clean TiN(100), full inhibitor layer of butylamine (bound by BuNH2 → C4H10N* + ½ H2), in-plane cell area 1.78 nm², areal density of 5.6 molecules/nm² / rev-vdW-DF2//r2SCAN+rVV10 (remark: r2SCAN+rVV10 missed its lab check on layers' densities and losses) / mean reaction energy per molecule: -0.80 eV / reaction energy of putting back the most weakly held molecule: -0.92 eV